First-principles data

Ba3AlO4F (space group No. 140)
functional: r²SCAN+rVV10
net moment: 0.00 μB/atom

HfNbN2 (space group R-3m)
functional: DFT (PBEsol)
net moment: 0.00 μB/atom